{"formula": "(001) Pt2Mo-type VNi2 surface", "case": "7.5 Å film", "xc": "DFT-PBEsol", "average DOS within approximately ±0.2 eV of the Fermi level [states/eV per atom]": 1.421}
{"formula": "merenskyite (PdTe2)", "case": "(10-10) surface, 17.5 Å film", "xc": "r2SCAN+rVV10", "average DOS within approximately ±0.2 eV of the Fermi level [states/eV per atom]": 0.388}
{"formula": "TiZnTe4", "sg": "P2/m", "xc": "DFT-PBEsol", "average DOS within approximately ±0.4 eV of the Fermi level [states/eV per atom]": 0.482}
{"formula": "(11-20) ScInAl2N4 surface", "sg": "R-3m", "case": "6.2 Å film", "xc": "PET-MAD-S 1.6+D3(BJ) (machine-learned potential)", "surface energy σ [J/m2]": 2.63}
{"formula": "ordered GaAs0.8Sb0.2", "sg": "Imm2", "xc": "DFT-PBE", "remark": "doubtful: the gap is so narrow that the bands may be crossed or inverted", "theoretical band gap [eV]": 0.02}
{"formula": "ordered ZnS0.5Se0.5", "sg": "P-4m2", "case": "Cl_S center, 1 in 8", "xc": "DFT-PBE", "theoretical largest energy gap near the Fermi level [eV]": 1.385, "theoretical E_gap (HOMO-LUMO) [eV]": 0.000}
{"formula": "(010) MgV2O6 surface", "sg": "C2/m", "case": "5.2 Å film", "xc": "LAK", "theoretical lowest direct bandgap [eV]": 2.911}
{"formula": "TaWN2", "sg": "Pmm2", "case": "Hf_W center, under +1% of biaxial strain in the (010) plane ({11-20} on the underlying hexagonal axes), 25% Hf", "xc": "RPBE", "average DOS within approximately ±0.4 eV of the Fermi level [states/eV per atom]": 0.267}
{"formula": "Heusler TiRu2Al", "sg": "Fm-3m", "case": "neutral Al-on-Ru antisite, 32-atom cell", "xc": "rev-vdW-DF2", "remark": "doubtful", "average DOS within approximately ±0.4 eV of the Fermi level [states/eV per atom]": 0.557}
{"formula": "Si12CN15", "sg": "Pm", "xc": "DFT (LDA)", "max. atomic spin moment ms [μB]": 0.353}
{"formula": "(10-10) PtCrSb2 surface", "sg": "P-3m1", "case": "3.6 Å film", "xc": "DFT-PBEsol", "net magnetization [Bohr magnetons per atom]": 1.03}
{"formula": "WSi2C3", "sg": "P3m1", "case": "As_C center (site 4 of 6), 1 in 24", "xc": "DFT-PBE", "average DOS within approximately ±0.4 eV of the Fermi level [states/eV per atom]": 0.297}
{"formula": "In2GaAlN4", "sg": "P3m1", "xc": "DFT-PBE", "formation enthalpy [eV/atom]": -0.32}
{"formula": "W2MoSi6", "sg": "C2/m", "case": "Ni_Si center (next to 2 Mo, 5 Si and 3 W), 1 in 30", "xc": "DFT-PBEsol", "average DOS within approximately ±0.4 eV of the Fermi level [states/eV per atom]": 0.276}
{"formula": "Hf4ZrC5", "sg": "R-3m", "case": "neutral C vacancy (site 3 of 3), 30-atom cell", "xc": "DFT-PBEsol", "average DOS within approximately ±0.4 eV of the Fermi level [states/eV per atom]": 0.148}
{"formula": "MgZnSiO4", "sg": "I212121", "xc": "DFT-r2SCAN", "theoretical band gap [eV]": 4.12}
{"formula": "In2Al5AsSb6", "sg": "P1", "case": "Ga_Al center (site 4 of 5), 1 in 10", "xc": "DFT-PBEsol", "ΔE_sub [eV]": 0.03}
{"formula": "Zr2AlC MAX phase", "case": "Zr_Al[0] center, 32-atom cell", "xc": "LAK", "average DOS within approximately ±0.4 eV of the Fermi level [states/eV per atom]": 0.409}
{"formula": "Ge3N4", "sg": "I-43d", "xc": "DFT-PBEsol", "theoretical largest energy gap near the Fermi level [eV]": 1.768, "theoretical E_gap (HOMO-LUMO) [eV]": 1.768}
{"formula": "TaNb3P2N2", "sg": "Pm", "xc": "DFT-PBEsol", "formation enthalpy [eV/atom]": -1.09}
{"formula": "Y2TiAlN4", "sg": "P-42m", "xc": "PET-MAD-S 1.6 (machine-learned potential)", "bulk modulus B [GPa]": 147}
{"formula": "NbH", "sg": "I4/mmm", "case": "Ta_Nb center, 1 in 16", "xc": "DFT-r2SCAN", "remark": "doubtful: the cells may differ in a second way, such as a distortion that only some of them made, so their differences needn't come from the stated change", "average DOS within approximately ±0.4 eV of the Fermi level [states/eV per atom]": 0.385}
{"formula": "Pt2S3Te", "case": "sheet", "xc": "PBE+D3(BJ)", "remark": "doubtful", "ionization energy [eV]": 5.15}
{"formula": "GeC", "sg": "R-3m", "case": "(11-20) surface, 16.3 Å film", "xc": "DFT-PBE", "average nearest-neighbour interatomic distance [angstrom]": 1.757, "vertical distance between the film's topmost and bottommost nuclei [angstrom]": 15.06, "shortest interatomic distance d_min [angstrom]": 1.328}